DFT results

PbSe, 2D sheet, under an in-plane biaxial strain of +4.8% by GFN1-xTB (tight binding) -> E_strain 59.61 meV/atom, average in-plane stress (tensile positive) 4.479 N/m
orthorhombic WNb₆ (space group Fmmm), uniaxially strained by +1.2% along [100] by GFN1-xTB (tight binding) -> E_strain 1.068 meV/atom, longitudinal stress in uniaxial tension (+) or compression (−) 1.248 GPa
rhombohedral ordered Mg₀.₅Zn₀.₅O (space group R3m), -1.2% (0001) biaxial strain by PET-OMat-S (machine-learned potential) -> E_strain 2.625 meV/atom, avg. in-plane stress (+ = tension) -2.921 GPa
tetragonal Pb₃SnRu₂O₉ (space group P4/mmm), +1% (110) biaxial strain by SevenNet-0 (machine-learned potential) -> E_strain 1.736 meV/atom, avg. in-plane stress (+ = tension) 2.089 GPa